Calculated properties

InGe (I-4m2)
functional: DFT (PBEsol)
density: 7.039 g/cm³
mean distance to the nearest neighbour: 2.822 Å
lattice constant a: 5.444 Å
lattice constant c: 2.984 Å
mean distance from the In site to its 6 nearest neighbours: 2.876 Å

HfNbN2 (C2/m)
functional: DFT (r2SCAN)
density: 11.06 g/cm³
mean distance to the nearest neighbour: 2.191 Å
lattice constant a: 10.39 Å
lattice constant b: 3.151 Å
lattice constant c: 5.596 Å
β of the conventional cell: 101.2 °

WMoTe4 (P-6m2)
functional: rev-vdW-DF2
density: 8.603 g/cm³
mean distance to the nearest neighbour: 2.734 Å
lattice constant a: 3.535 Å
lattice constant c: 14.09 Å
mean distance from the Te site to its 3 nearest neighbours: 2.734 Å

ZrSiO4 (P2/c)
functional: DFT (PBEsol)
density: 4.535 g/cm³
mean distance to the nearest neighbour: 1.818 Å
lattice constant a: 5.291 Å
lattice constant b: 5.362 Å
lattice constant c: 5.326 Å
β of the conventional cell: 117.3 °
experiment: ZrSiO4 (zircon, I41/amd): density 4.65 g/cm³ (specific gravity)